Calculations on an Al dangling bond (backed by three N) with added H near the interface of Si3N4 on the polar faces of Al0.25Ga0.75N (0.7 Å into the Al0.25Ga0.75N from interface 1, the metal face, (0001), of Al0.25Ga0.75N against Si3N4) with DFT-r2SCAN (remark: one site in one model; a lower structure may be missing; not checked against measurements) yield a binding energy of H (positive for bound) referenced to the H interstitial 5.8 Å deep in Al<sub>0.25</sub>Ga<sub>0.75</sub>N, E<sub>F</sub> at midgap of Al<sub>0.25</sub>Ga<sub>0.75</sub>N of 0.59 eV and an E<sub>b</sub> (positive = bound) vs. H_i at 5.8 Å depth in Al<sub>0.25</sub>Ga<sub>0.75</sub>N, E<sub>F</sub> = E<sub>CBM</sub> of Al<sub>0.25</sub>Ga<sub>0.75</sub>N of 2.59 eV.